DFT results

formula; space group; system; functional; defect formation energy ΔHD,q (q = +1, EF = EV) [eV]; defect formation energy ΔHD,q (q = -1, EF = EV) [eV]; defect formation energy ΔHD,q (q = -2, EF = EV) [eV]
orthorhombic BeSiAsP; I212121; O(P) center, in the growth that favours it most; r2SCAN with HSE06 band edges; 2.31; 4.63; 7.04